DFT results

When Ba5Nb2O10 (space group C2, no. 5) is calculated with r²SCAN, the mass density is 6.11 g cm⁻³ and the cohesive energy is 6.11 eV atom⁻¹.
We ran r²SCAN on AcMg2Pd2 (space group P4/nmm, no. 129) and found that its mass density is 7.12 g cm⁻³, its E_hull (compound itself excluded from the hull) is 75 meV/atom, its cohesive energy is 3.64 eV atom⁻¹ and its N(E_F) is 0.53 per eV per atom.
We ran r²SCAN on ThAlSi2 (space group P-3m1, no. 164) and found that its mass density is 6.27 g cm⁻³, its E_hull (compound itself excluded from the hull) is -4 meV/atom, its cohesive energy is 5.19 eV atom⁻¹ and its N(E_F) is 0.42 per eV per atom.
We ran r²SCAN on CdBe2SiSe5 (space group P1, no. 1) and found that its mass density is 4.65 g cm⁻³, its E_hull (compound itself excluded from the hull) is 76 meV/atom and its cohesive energy is 3.57 eV atom⁻¹.
We ran r2SCAN+rVV10 on Cs4PbCl6 (space group R-3c, no. 167) and found that its mass density is 3.89 g cm⁻³, its E_hull (compound itself excluded from the hull) is -1 meV/atom and its cohesive energy is 3.39 eV atom⁻¹.
We ran optB86b-vdW on Sc2CI2 (space group R-3m, no. 166) and found that its mass density is 5.16 g cm⁻³ and its N(E_F) is 0.074 per eV per atom.
In the lab, InSbO4 (tetragonal, P42/mnm) shows a density of 6.89 g/cm³ (calculated from lattice parameters). We ran optB86b-vdW on InSbO4 (space group P-421m) and found that its mass density is 6.66 g cm⁻³ and its E_hull (compound itself excluded from the hull) is 13 meV/atom.
We ran r2SCAN+rVV10 on Mg4ZnCl10 (space group R-3m) and found that its mass density is 2.62 g cm⁻³ and its cohesive energy is 3.53 eV atom⁻¹.
We ran PBE on Cu3Au-type NiPt3 and found that its mass density is 18.36 g cm⁻³, its E_hull (compound itself excluded from the hull) is -18 meV/atom, its cohesive energy is 5.41 eV atom⁻¹ and its N(E_F) is 1.61 per eV per atom.
We ran r2SCAN+rVV10 on Ba4Bi2Te (space group I-42d, no. 122) and found that its mass density is 6.20 g cm⁻³, its E_hull (compound itself excluded from the hull) is -44 meV/atom and its cohesive energy is 3.85 eV atom⁻¹.
We ran r2SCAN+rVV10 on CsSbO2 (space group C2/c) and found that its mass density is 5.16 g cm⁻³, its E_hull (compound itself excluded from the hull) is -39 meV/atom and its cohesive energy is 4.00 eV atom⁻¹.
When Ca2MgH2O2 (space group I4/mmm, no. 139) is calculated with r2SCAN+rVV10, the mass density is 2.55 g cm⁻³ and the cohesive energy is 4.33 eV atom⁻¹.
When LaAgSi (space group I41md) is calculated with r2SCAN+rVV10, the mass density is 6.46 g cm⁻³, the E_hull (compound itself excluded from the hull) is 53 meV/atom, the cohesive energy is 4.64 eV atom⁻¹ and the N(E_F) is 0.71 per eV per atom.
We ran r2SCAN+rVV10 on AcPtSn (space group P21/c, no. 14) and found that its mass density is 11.03 g cm⁻³, its E_hull (compound itself excluded from the hull) is 75 meV/atom, its cohesive energy is 5.50 eV atom⁻¹ and its N(E_F) is 0.55 per eV per atom.
We ran r²SCAN on WReB6 (space group R3m, no. 160) and found that its mass density is 9.95 g cm⁻³, its cohesive energy is 6.77 eV atom⁻¹ and its N(E_F) is 0.359 per eV per atom.
We ran r2SCAN+rVV10 on BaAlGeH (space group P3m1) and found that its mass density is 4.65 g cm⁻³, its E_hull (compound itself excluded from the hull) is -94 meV/atom and its cohesive energy is 3.75 eV atom⁻¹.